AlSiS3 (P-31m, trigonal) was studied in r²SCAN+rVV10, where its EFG Vzz (S) equals 9.57 ×10²¹ V/m², its quadrupole asymmetry parameter for sulfur equals 0.33, its magnitude of the S quadrupole coupling constant equals 16.1 MHz and its highest NQR transition frequency for S equals 8.17 MHz.